DFT results

We ran transition-state theory on ωB97M-V//r²SCAN+rVV10 on the reaction O-H* + Ru(dmbd)(CO)3 → O-Ru(CO)3(dmbd·H)* (Ru(dmbd)(CO)3 = tricarbonyl(2,3-dimethylbutadiene)ruthenium) at a full inhibitor layer of butylphosphonic acid (bound by BuPO3H2 + OH* → PC4H10O3* + H2O; 3.4 per nm²), less one molecule per cell, on amorphous SiO2 with 4.1 OH per nm² (1.45 nm² cell, gas at 10 Pa) (remark: not checked against measurements; an unconfirmed saddle; one patch of a glass that a learned potential made; the product can fall back, so it assumes a further step that takes 1 s; the slab has a lower form; with estimated vibrations) and found that its log₁₀ of the net reaction rate per surface site (s⁻¹) at 150 °C, side reactions ignored is -16.6, its log₁₀ of the net reaction rate per surface site (s⁻¹) at 250 °C, side reactions ignored is -16.1 and its log₁₀ of the net reaction rate per surface site (s⁻¹) at 350 °C, side reactions ignored is -15.7.